Calculated properties

| Compound | Space group | Method | Theoretical Eg [eV] |
|---|---|---|---|
| InAl3P2As2 | Pmm2 | HSE06@PBE | 1.80 |